DFT results

1. 4H-SiC, interstitial Si, 4H structure, net charge +4, C3v-symmetric geometry: RPBE at r2SCAN's lattice average Si–C bond length over 4 bonds to the defect Si 1.832 Å